Computed values

1. MoReS₄ (space group P6̄m2, hexagonal), constrained to the MoReSe₄ lattice: r2SCAN density of electronic states g(E) within roughly 0.2 eV on either side of the Fermi level 0.409 states/eV per atom